We ran r2SCAN on PdSn in Pnma, #62 and found that its density ρ is 9.60 g/cm3, its signed distance to the hull of all other phases (positive above) is -45 meV per atom, its E_coh per atom is 4.19 eV per atom and its N(E_F) is 0.25 per eV per atom.